Simulation summary

crystal  space group  theory  remark  energy of mixing ΔE_mix (reference states: K2SrCd2S4 and K2SrNi2S4, both in space group C2/m) [meV per atom]
K2SrCdNiS4  Cm  BEEF-vdW  doubtful: it includes the strain energy of another functional's geometry  41.65